Simulation summary

formula	system	method	remark	migration energy of the substitutional chlorine–molybdenum vacancy complex along [1̄11] [eV]	migration energy of the substitutional chlorine–molybdenum vacancy complex along [11̄2] [eV]	migration energy of the Cl interstitial or interstitialcy along [1̄11] [eV]	migration energy of the Cl interstitial or interstitialcy along [11̄2] [eV]
interfacial diffusion of Cl at the Mo(110)/Ru(0001) coincidence interface	heterointerface cell of 15:16 surface cells at 24.7°, Ru lattice strained to fit by 3% and 0.9%	RPBE	the same calculation in r2SCAN missed its lab check; an idealized interface	1.97	1.97	1.13	1.13